DFT results

Compound  Space group  Method  Resistivity × MFP, worst axis [×10⁻¹⁶ Ω m²]
Cu4La3Ni2  C2/m  DFT (r2SCAN)  17.1
CoNi3Y4  Pmm2  DFT (r2SCAN)  54.5
CoGeTi4  P4/mcc  DFT (r2SCAN)  22.7
Cu2Ga3  C2/c  DFT (r2SCAN)  12.2
Al2HfRu3  P4/mmm  DFT (r2SCAN)  10.1
Sc2NS  P63/mmc  DFT (r2SCAN)  84.0
AuIn4Pt3Sr2  P-4m2  DFT (r2SCAN)  28.8
BPt4  P4/nmm  DFT (r2SCAN)  19.9
BaGaMgPt2  I-4m2  DFT (r2SCAN)  19.6
NbNiPTa  P21/m  DFT (r2SCAN)  24.4
Pd2Pt9Sb  P4/mmm  DFT (r2SCAN)  16.0
Ag3Al2Zn3  C2/m  DFT (r2SCAN)  17.9